Heusler Au2TiIn | DFT (PBEsol) | B0: 145 GPa
Ca2SnO4 (Pbam) | Kwant, on bands from HSE06 with spin-orbit coupling (remark: or less) | reverse tunneling current at VR = 0.3 V: -6 log₁₀ of A/cm²
Cr2SiO4 (Fddd, no. 70) | Boltzmann equation in r2SCAN+U (remark: without scattering by spins) | ratio of maximum to minimum directional lattice thermal conductivity at 600 K from the Boltzmann transport equation with r2SCAN+U: 2.91 | κ_lat along the lowest-conductivity axis (T = 600 K, BTE, r²SCAN+U): 3.14 W/(m K) | average lattice thermal conductivity at 600 K (r2SCAN+U): 6.29 W/(m K)
ZnSn2Sb3 (P-4m2, no. 115) | r2SCAN+rVV10 | heat of formation: 0.20 eV atom⁻¹
CuAlSiO4 (R3c, no. 161) | DFT (r2SCAN) (remark: without LO-TO splitting) | highest phonon wavenumber at q = 0 (without LO–TO splitting): 1117 cm-1
BaCa2Si3O9 (P-1, no. 2) | Boltzmann equation in r2SCAN | wave-like tunneling fraction of the lattice thermal conductivity at room temperature from the Boltzmann transport equation with r2SCAN: 16.42 % | ratio of largest to smallest principal lattice thermal conductivity at room temperature from the phonon Boltzmann equation at the r²SCAN level: 1.29 | smallest eigenvalue of the κL tensor at room temperature (r2SCAN-BTE): 2.16 W/(m K) | r2SCAN average phonon linewidth-to-frequency ratio at room temperature: 2.1 % | r2SCAN BTE lattice thermal conductivity at room temperature, averaged over x, y and z: 2.42 W/(m K)
Ca2PF (Pmmn, no. 59) | hybrid DFT (HSE06) | computed Eg (direct): 1.90 eV
Ba3Mo2O7 (I4/mmm, no. 139) | r2SCANh | net magnetic moment μ: 0.00 μB per atom
Li2VOF4 (Cmcm, no. 63) | r2SCAN+U (remark: the magnetic order is undecided) | maximum local moment m_max: 0.80 μ_B | saturation magnetisation μ_0M_s: 0.13 T | energy of the lowest non-ferromagnetic order relative to the ferromagnetic state: 0.0 meV per magnetic atom
Ba5Nb4O15 (P-3m1) | HSEsol (remark: without LO-TO splitting) | highest phonon wavenumber at q = 0 (without LO–TO splitting): 884 cm-1
Tl2TiS4 (Pbca, no. 61) | r2SCAN with the gap of HSE06, with independent particles | extinction coefficient k of the film at 193 nm: 1.86 | thin-film refractive index (n) at λ = 193 nm: 2.03
Ti3GeC2 (P6_3/mmc, no. 194) | G0W0@r2SCAN | inelastic lifetime τ of 2 eV electrons in the G0W0 approximation: 7.5 fs | G0W0 electron inelastic scattering length at 2 eV: 2.1 nm | G0W0 electron inelastic scattering length at 5 eV: 0.5 nm | τh at 2 eV (G₀W₀): 17.1 fs | hole λ_inel (2 eV, G₀W₀): 5.46 nm
Mg2Hg2OF6 (Fd-3m, no. 227) | hybrid DFT (HSE06) | HSE06 maximum zone-center phonon frequency without the non-analytical term correction: 511 cm-1 | Raman scattering efficiency of the strongest peak above 50 cm⁻¹ (HSE06): 79.0 10⁻⁹ per cm and steradian | total Raman dS/dΩ (HSE06, non-LO modes with ω > 50 cm⁻¹): 153.8 10⁻⁹ per cm and steradian | fraction of the total integrated Raman intensity in the strongest peak (HSE06): 51 % | HSE06 Raman shift of the most intense line: 230 cm-1
LaTmO3 (Pnma) | hybrid DFT (HSE06) | κph at room temperature along the most thermally conductive direction, from the BTE at the HSE06 level: 2.33 W/(m K)
zinc-blende GaP (F-43m), carriers: holes | a model fitted to full electron-phonon transport (PBEsol, on bands fitted to HSE06's, with spin-orbit coupling) | highest direction-averaged hole power factor (PF), modeled by a fit to full matrix elements: 25 μW/(cm K²)
double perovskite La2MgGeO6 | Boltzmann equation in the hybrid HSE06 | wave-like tunneling fraction of κL at room temperature from the Boltzmann transport equation with HSE06: 16.46 % | lattice thermal conductivity anisotropy ratio κ_max/κ_min at room temperature (BTE, HSE06): 1.38 | lowest principal lattice thermal conductivity κ_lat at room temperature with the HSE06 hybrid functional: 2.16 W/(m K) | mean frequency-normalised phonon linewidth at room temperature from HSE06 Boltzmann transport: 3.37 % | direction-averaged lattice thermal conductivity κ_lat at room temperature from the HSE06 phonon BTE: 2.44 W/(m K)